Calculations on dizirconium silicide (space group No. 129) with sX-LDA yield a density of electronic states g(E) within roughly 0.4 eV on either side of the Fermi level of 0.645 states/eV per atom.
Calculations on aluminium diboride (space group No. 191) with PBEsol+SOC yield a density of electronic states g(E) within roughly 0.4 eV on either side of the Fermi level of 0.124 states/eV per atom.
With DFT (r2SCAN), we obtain for the Mg-Ru-Ir-Zn compound Mg2RuIrZn2 (space group No. 38) (1 + 1 superlattice) a density of electronic states g(E) within roughly 0.4 eV on either side of the Fermi level of 0.416 states/eV per atom, a spin polarisation near the Fermi level of -20.15 % and a maximum local spin moment of 0.778 μB.
Calculations on TiTaV2Ge2 (space group P4mm) with DFT (LDA) yield a density of electronic states g(E) within roughly 0.4 eV on either side of the Fermi level of 0.539 states/eV per atom.
With DFT (PBEsol), we obtain for titanium cobalt arsenide (TiCo2As2) (space group No. 164) (remark: doubtful: the average over energy may be far from the value at the Fermi level itself, and can even change the other way) a density of electronic states g(E) within roughly 0.4 eV on either side of the Fermi level of 0.846 states/eV per atom.
With DFT (PBEsol), we obtain for NiAl2 (space group Fm-3m) a density of electronic states g(E) within roughly 0.4 eV on either side of the Fermi level of 0.433 states/eV per atom, a shear modulus (VRH average) of 55.25 GPa, a Hill Young's modulus EH of 143.8 GPa, an elastic modulus C11 of 197.9 GPa, an elastic modulus C12 of 81.43 GPa and an elastic modulus C44 of 53.34 GPa.
Calculations on OsRuN4 (space group P2/m) (1 + 1 superlattice) with hybrid DFT (HSE06) yield a density of electronic states g(E) within roughly 0.4 eV on either side of the Fermi level of 0.193 states/eV per atom, a shear modulus (VRH average) of 237.0 GPa, a Hill Young's modulus EH of 585.6 GPa, a Γ-point frequency of the computational cell's topmost phonon branch of 1041 cm⁻¹, a ν (Hill average) of 0.236 and a longitudinal acoustic velocity (polycrystalline average) of 7.937 km/s.
With DFT (PBEsol), we obtain for Cu2AgI2Br2 (space group No. 35) (1 + 1 superlattice) (remark: doubtful: the average over energy may be far from the value at the Fermi level itself, and can even change the other way) a density of electronic states g(E) within roughly 0.4 eV on either side of the Fermi level of 0.737 states/eV per atom.
With MVS, we obtain for hcp aluminium a density of electronic states g(E) within roughly 0.4 eV on either side of the Fermi level of 0.361 states/eV per atom.
With revTPSS, we obtain for Nb3Zn (space group Pm-3n) a density of electronic states g(E) within roughly 0.4 eV on either side of the Fermi level of 1.282 states/eV per atom.
With r²SCAN-L, we obtain for niobium boride (Nb2B3) (space group No. 63) a density of electronic states g(E) within roughly 0.4 eV on either side of the Fermi level of 0.292 states/eV per atom.
With optB88-vdW, we obtain for Ca2Pd4SnGeSi2 (space group P4mm) (2 + 2 superlattice) a density of electronic states g(E) within roughly 0.4 eV on either side of the Fermi level of 0.505 states/eV per atom.
With DFT (PBEsol), we obtain for molybdenum monophosphide (space group No. 194) a density of electronic states g(E) within roughly 0.4 eV on either side of the Fermi level of 0.415 states/eV per atom.
Calculations on the Al-Ga-Sn-Bi compound AlGaSnBi2 (space group No. 129) (1 + 1 superlattice) with MS-PBEl yield a density of electronic states g(E) within roughly 0.4 eV on either side of the Fermi level of 0.507 states/eV per atom.
Calculations on Sc2AsBi (space group No. 166) with vdW-DF3-opt2 yield a density of electronic states g(E) within roughly 0.4 eV on either side of the Fermi level of 0.282 states/eV per atom.
With hybrid DFT (HSE06), we obtain for CV2 (space group P-3m1) (remark: doubtful: the average over energy may be far from the value at the Fermi level itself, and can even change the other way) a density of electronic states g(E) within roughly 0.4 eV on either side of the Fermi level of 0.350 states/eV per atom.
With DFT (PBEsol), we obtain for La2Co2NiPt (space group Pmna) (2 + 2 superlattice) a density of electronic states g(E) within roughly 0.4 eV on either side of the Fermi level of 0.867 states/eV per atom, a spin polarisation near the Fermi level of -18.11 % and a maximum local spin moment of 0.632 μB.
Calculations on the Nb-Mo-Co compound NbMo2Co3 (space group No. 187) with DFT (r2SCAN) yield a density of electronic states g(E) within roughly 0.4 eV on either side of the Fermi level of 0.980 states/eV per atom, a spin polarisation near the Fermi level of -22.31 % and a maximum local spin moment of 1.129 μB.
Calculations on the V-Ru-Pt compound V2RuPt (space group No. 47) (2 + 2 superlattice) with DFT (r2SCAN) yield a density of electronic states g(E) within roughly 0.4 eV on either side of the Fermi level of 1.059 states/eV per atom.
With PBEsol+SOC, we obtain for Pd2ErYAs2P2 (space group No. 99) (1 + 1 superlattice) (remark: doubtful) a density of electronic states g(E) within roughly 0.4 eV on either side of the Fermi level of 1.217 states/eV per atom.
Calculations on GaYSiGe (space group No. 123) (1 + 1 superlattice) with r²SCAN+rVV10 yield a density of electronic states g(E) within roughly 0.4 eV on either side of the Fermi level of 0.372 states/eV per atom.
Calculations on ZnMgSrBaN (space group No. 47) (1 + 1 superlattice) with DFT (PBEsol) yield a density of electronic states g(E) within roughly 0.4 eV on either side of the Fermi level of 0.643 states/eV per atom and a Γ-point frequency of the computational cell's topmost phonon branch of 583.5 cm⁻¹.
Calculations on MnCoFe2 (space group P4/mmm) (1 + 1 superlattice) with PBEsol+SOC yield a density of electronic states g(E) within roughly 0.4 eV on either side of the Fermi level of 1.184 states/eV per atom, a maximum local spin moment of 2.283 μB and a maximum absolute local orbital moment of 0.069 μB.
Calculations on CdSn2GeSeSTe2 (space group No. 6) (1 + 1 superlattice) with DFT (r2SCAN) yield a density of electronic states g(E) within roughly 0.4 eV on either side of the Fermi level of 0.156 states/eV per atom.
With r²SCAN-L, we obtain for PbCaLi4P2H2 (space group No. 38) (1 + 1 superlattice) a density of electronic states g(E) within roughly 0.4 eV on either side of the Fermi level of 0.074 states/eV per atom.
Calculations on the Ni-Cu-In compound Ni5CuIn2 (space group No. 166) with hybrid DFT (HSE06) yield a density of electronic states g(E) within roughly 0.4 eV on either side of the Fermi level of 0.427 states/eV per atom.
With DFT (r2SCAN), we obtain for V4InGaC2 (space group P-3m1) (2 + 2 superlattice) a density of electronic states g(E) within roughly 0.4 eV on either side of the Fermi level of 0.608 states/eV per atom.
With r²SCAN-L, we obtain for PtNiGe (space group P4/nmm) a density of electronic states g(E) within roughly 0.4 eV on either side of the Fermi level of 0.233 states/eV per atom.
Calculations on the Hf-Cr-Cu compound HfCrCu6 (space group No. 123) (1 + 1 superlattice) with PBEsol+SOC yield a density of electronic states g(E) within roughly 0.4 eV on either side of the Fermi level of 0.707 states/eV per atom, a maximum local spin moment of 3.417 μB and a maximum absolute local orbital moment of 0.013 μB.
Calculations on Ti2ZnN (space group R-3m) with WC yield a density of electronic states g(E) within roughly 0.4 eV on either side of the Fermi level of 0.598 states/eV per atom.
Calculations on yttrium silver silicide (YAgSi) (space group No. 194) with r²SCAN+SOC yield a density of electronic states g(E) within roughly 0.4 eV on either side of the Fermi level of 0.357 states/eV per atom.
Calculations on the Sr-Ni-Sn compound SrNiSn (space group No. 12) with DFT (r2SCAN) yield a density of electronic states g(E) within roughly 0.4 eV on either side of the Fermi level of 0.515 states/eV per atom.